Compound & Symmetry & Case & Theory & Compression modulus [GPa] & observed \\
\hline
CsTlHg2Sb2 & P-3m1 & - & MACE-MPA-0+D3(BJ) (machine-learned potential) & 21 & - \\
CsRbBr$_{2}$Cl$_{4}$ & R$\bar{3}$m & - & DFT (r2SCAN) & 14 & - \\
Pb$_{2}$BO$_{3}$Br & P321 & - & DFT-PBEsol & 33 & - \\
SrZnBiH & P3m1 & - & PET-OMat-S (machine-learned potential) & 39 & - \\
NiSn$_{4}$ & P3$_{1}$21 & constrained to the IrSn$_{4}$ lattice & DFT-PBEsol & 63 & - \\
lanthanum hexaboride & Pm$\bar{3}$m & - & SevenNet-l3i5 (machine-learned potential) & 177 & bulk modulus 170 GPa (200 K, from elastic constants) \\
GaIn$_{5}$As$_{3}$Sb$_{3}$ & Pmm2 & - & SevenNet-l3i5 (machine-learned potential) & 42 & - \\
C5H4F2OS2 & C2/c & - & r2SCAN+D3(BJ) & 8 & - \\
SnGe3Si6 & I-4m2 & - & GFN1-xTB (tight binding) & 77 & - \\
MnNi6Cu & P4/mmm & - & DFT-PBEsol & 201 & - \\
Mo$_{5}$W$_{4}$Al & P4/mmm & constrained to the Ta$_{5}$W$_{4}$Al lattice & EAM (force field) & 160 & - \\
Al3Se2S & Immm & - & PET-MAD-S 1.6 (machine-learned potential) & 66 & - \\